Simulation summary

Within r2SCAN meta-GGA, RbCuHgF6 in Imma is found to have a largest on-site spin moment (sphere-integrated) of 1.16 Bohr magnetons, an average spin splitting in the highest 1 eV of occupied states of 0.020 eV, an avg. spin splitting (CBM to CBM + 1 eV) of 0.013 eV and a min E(other magnetic orders) − min E(altermagnetic orders) of 2.4 meV per magnetic atom.
Within r²SCAN+U, Ba2La3Cr3Ti2O15 in Cmmm is found to have a largest on-site spin moment (sphere-integrated) of 2.33 Bohr magnetons.
Within r²SCAN+U, PbTiO3-type Bi2ZnVO6 is found to have a largest on-site spin moment (sphere-integrated) of 0.71 Bohr magnetons.
Within r2SCAN meta-GGA, VP4 (vanadium tetraphosphide) in C2/m is found to have a largest on-site spin moment (sphere-integrated) of 0.97 Bohr magnetons.